Hf2ZrS6, sheet / PBEsol / average nearest-neighbor distance: 2.532 Å / out-of-plane distance between the outermost atoms: 2.893 Å / a: 6.251 Å / average distance d_avg from S to the 3 nearest atoms: 2.537 Å
Co(111) slab (Fm-3m, no. 225), 12.0 Å thick layer / PBEsol / average nearest-neighbor distance: 2.410 Å / distance between the top and bottom atomic planes of the slab: 9.934 Å / separation of the closest pair of atoms: 2.400 Å
B1 TaC(001) slab, 4.4 Å thick layer / PBEsol / average nearest-neighbor distance: 2.145 Å / distance between the top and bottom atomic planes of the slab: 2.275 Å / separation of the closest pair of atoms: 2.145 Å
Nb2Ta3C5(010) slab (Immm, no. 71), 6.7 Å thick layer / PBEsol / average nearest-neighbor distance: 2.150 Å / distance between the top and bottom atomic planes of the slab: 4.625 Å / separation of the closest pair of atoms: 2.071 Å
vacancy-ordered double perovskite PtCs2Br6(110) slab, 11.3 Å thick layer / PBEsol / average nearest-neighbor distance: 2.737 Å / distance between the top and bottom atomic planes of the slab: 10.89 Å / separation of the closest pair of atoms: 2.464 Å
Sc2YN3(010) slab (Immm, no. 71), 4.6 Å thick layer / PBEsol / average nearest-neighbor distance: 2.154 Å / distance between the top and bottom atomic planes of the slab: 2.557 Å / separation of the closest pair of atoms: 2.102 Å
Sn3SeTe2(10-10) slab (P-3m1, no. 164), 7.6 Å thick layer / PBEsol / average nearest-neighbor distance: 2.878 Å / distance between the top and bottom atomic planes of the slab: 7.120 Å / separation of the closest pair of atoms: 2.779 Å
Al2CuAg(110) slab (P4mm, no. 99), 8.0 Å thick layer / LDA / average nearest-neighbor distance: 2.588 Å / distance between the top and bottom atomic planes of the slab: 6.193 Å / separation of the closest pair of atoms: 2.407 Å
FeSi-type CoSi(001) slab, 4.4 Å thick layer / PBEsol / average nearest-neighbor distance: 2.269 Å / distance between the top and bottom atomic planes of the slab: 2.834 Å / separation of the closest pair of atoms: 2.256 Å
CSi7(010) slab (Cm, no. 8), 9.1 Å thick layer / PBEsol / average nearest-neighbor distance: 2.100 Å / distance between the top and bottom atomic planes of the slab: 8.278 Å / separation of the closest pair of atoms: 1.800 Å
Cd2NF (R-3m), (11-20) surface, 3.5 Å film / PBEsol / average nearest-neighbor distance: 2.210 Å / distance between the top and bottom atomic planes of the slab: 1.633 Å / separation of the closest pair of atoms: 2.181 Å
Ni2SeTe (R3m), sheet, 1 layer / PBE+D3(BJ) / average nearest-neighbor distance: 2.372 Å / out-of-plane distance between the outermost atoms: 3.558 Å / a: 3.716 Å
V2NbTa2C5 (Immm), (001) surface, 7.7 Å film / PBEsol / average nearest-neighbor distance: 2.119 Å / distance between the top and bottom atomic planes of the slab: 6.123 Å / separation of the closest pair of atoms: 2.046 Å
KNi2Se2 (I4/mmm), (100) surface, 7.8 Å film / PBEsol / average nearest-neighbor distance: 2.499 Å / distance between the top and bottom atomic planes of the slab: 6.243 Å / separation of the closest pair of atoms: 2.233 Å
MoHf(010) slab (Cmmm, no. 65), 14.7 Å thick layer / PBE / average nearest-neighbor distance: 2.775 Å / distance between the top and bottom atomic planes of the slab: 12.68 Å / separation of the closest pair of atoms: 2.699 Å
Sn2ZrHfS8 (Pm, no. 6), two-dimensional (2D) nanosheet, 1 monolayer / PBE+D3(BJ) / average nearest-neighbor distance: 2.539 Å / out-of-plane distance between the outermost atoms: 3.156 Å / a: 3.645 Å / b lattice parameter: 12.70 Å
ZnPd(11-20) slab (R-3m, no. 166), 7.1 Å thick layer / LDA / average nearest-neighbor distance: 2.519 Å / distance between the top and bottom atomic planes of the slab: 5.560 Å / separation of the closest pair of atoms: 2.491 Å
Cd2SSe(11-20) slab (P3m1, no. 156), 6.3 Å thick layer / r2SCAN / average nearest-neighbor distance: 2.525 Å / distance between the top and bottom atomic planes of the slab: 4.690 Å / separation of the closest pair of atoms: 2.462 Å
TiAg4S4(100) slab (I-42m, no. 121), 11.8 Å thick layer / PBEsol / average nearest-neighbor distance: 2.357 Å / distance between the top and bottom atomic planes of the slab: 12.08 Å / separation of the closest pair of atoms: 2.261 Å
orthorhombic tridymite (SiO2) (C2221, no. 20), (110)-oriented surface, 13.1 Å thick layer / PBEsol / average nearest-neighbor distance: 1.590 Å / distance between the top and bottom atomic planes of the slab: 11.78 Å / separation of the closest pair of atoms: 1.538 Å
BiCdS2Br(110) slab (C2/m, no. 12), 7.8 Å thick layer / PBE / average nearest-neighbor distance: 2.590 Å / distance between the top and bottom atomic planes of the slab: 7.135 Å / separation of the closest pair of atoms: 2.521 Å
Ta3Ge4Si2(001) slab (C222, no. 21), 13.3 Å thick layer / PBEsol / average nearest-neighbor distance: 2.613 Å / distance between the top and bottom atomic planes of the slab: 11.45 Å / separation of the closest pair of atoms: 2.520 Å
AlCo2Ta(110) slab (P4/mmm, no. 123), 3.9 Å thick layer / PBEsol / average nearest-neighbor distance: 2.454 Å / distance between the top and bottom atomic planes of the slab: 2.253 Å / separation of the closest pair of atoms: 2.435 Å
VCa2N3(001) slab (C2/c, no. 15), 11.5 Å thick layer / PBEsol / average nearest-neighbor distance: 1.965 Å / distance between the top and bottom atomic planes of the slab: 10.47 Å / separation of the closest pair of atoms: 1.704 Å